Calculated properties

Q: What does one-shot HSE06 on r2SCAN+rVV10 orbitals and geometries give for a free-standing (110) slab of monoclinic (P21/c) Hf0.5Zr0.5O2 with 8 cation layers (interleaved Hf and Zr planes, top and bottom surfaces each with 4 H2O adsorbed per 38 Å² cell) (remark: not checked against measurements; some molecules are loosely bound and turn easily; sensitive to the arrangement of H; the k-mesh can miss a band edge)?
A: The E_vac − E_CBM(bulk) at the surface with the higher vacuum level is 2.01 eV and the E_vac − E_CBM(bulk) at the face with the lower vacuum level is 1.90 eV.

Q: What does LC-ωPBE-D3(BJ)/SMD//B3LYP-D4 with no outer waters and a literature proton hydration energy give for the aqueous half-reaction [Fe(C2H7O7P2)(OH)(H2O)4]⁺ + e⁻ ⇌ [Fe(C2H6O7P2)(H2O)4] + H2O (ligand, in any protonation state: 1-hydroxyethane-1,1-diphosphonate) (remark: the same calculation in ωB97M-V/SMD missed its lab check; the method's mean absolute error on like measurements is 0.44 V)?
A: The E⁰ vs. standard hydrogen electrode is 1.38 V.